{"formula": "reaction ZrHF3(g) + e⁻ → ZrHF2⁺(g) + F⁻(g) + e⁻", "xc": "r²SCAN-D4//ωB97X-D3(BJ)", "remark": "not checked against measurements", "thermochemical threshold at 0 K [eV]": 11.22}
{"formula": "the gas-phase dissociative electron attachment e⁻ + Zr(NMe2) → Zr + NMe2⁻", "xc": "r²SCAN-D4//ωB97X-D3(BJ)", "remark": "not checked against measurements; a ground state's spin is unsure; an atom's spin-orbit lowering may be too small", "thermochemical threshold at 0 K [eV]": 3.01}
{"formula": "the gas-phase dissociative electron attachment e⁻ + RuH(CO) → RuH⁻ + CO", "xc": "r²SCAN-D4//ωB97X-D3(BJ)", "remark": "not checked against measurements", "thermochemical threshold at 0 K [eV]": 1.84}
{"formula": "gas-phase dissociative electron attachment e⁻ + AlMe2(OH) → AlMe(OH) + CH3⁻", "xc": "B2GP-PLYP-D3(BJ)//ωB97X-D3(BJ)", "remark": "not checked against measurements", "thermochemical threshold at 0 K [eV]": 3.49}
{"formula": "gas-phase dissociative ionization e⁻ + MoCl2(PMe3) → MoCl2⁺ + PMe3 + 2 e⁻", "xc": "B2GP-PLYP-D3(BJ)//ωB97X-D3(BJ)", "remark": "not checked against measurements", "thermochemical threshold at 0 K [eV]": 10.49}
{"formula": "gas-phase dissociative ionization e⁻ + InMe(nPr) → In(nPr) + CH3⁺ + 2 e⁻", "xc": "PBE0-D3(BJ)//ωB97X-D3(BJ)", "remark": "not checked against measurements", "thermochemical threshold at 0 K [eV]": 11.17}
{"formula": "gas-phase dissociative ionization e⁻ + GaMe(OH)2 → Ga(OH)2⁺ + CH3 + 2 e⁻", "xc": "CCSD(T)//ωB97X-D3(BJ)", "remark": "not checked against measurements", "thermochemical threshold at 0 K [eV]": 11.06}
{"formula": "reaction SiFBr(g) + e⁻ → SiF⁺(g) + Br⁻(g) + e⁻", "xc": "PBE0-D3(BJ)//ωB97X-D3(BJ)", "remark": "not checked against measurements", "thermochemical threshold at 0 K [eV]": 8.17}
{"formula": "reaction BCl2(NCO)(g) + e⁻ → BCl2(g) + NCO⁺(g) + 2e⁻", "xc": "B2GP-PLYP-D3(BJ)//ωB97X-D3(BJ)", "remark": "not checked against measurements", "thermochemical threshold at 0 K [eV]": 17.47}
{"formula": "the gas-phase dissociative ionization e⁻ + AlCl(OiPr) → Al(OiPr)⁺ + Cl + 2 e⁻", "xc": "B2GP-PLYP-D3(BJ)//ωB97X-D3(BJ)", "remark": "not checked against measurements", "thermochemical threshold at 0 K [eV]": 11.42}
{"formula": "the gas-phase dissociative electron attachment e⁻ + ZnCl2(OH2) → ZnCl(OH2) + Cl⁻", "xc": "PBE0-D3(BJ)//ωB97X-D3(BJ)", "remark": "not checked against measurements", "thermochemical threshold at 0 K [eV]": 0.97}
{"formula": "gas-phase EI fragmentation PdOCl + e⁻ → [PdO]⁺ + Cl + 2e⁻", "xc": "PBE0-D3(BJ)//ωB97X-D3(BJ)", "remark": "not checked against measurements", "thermochemical threshold at 0 K [eV]": 11.97}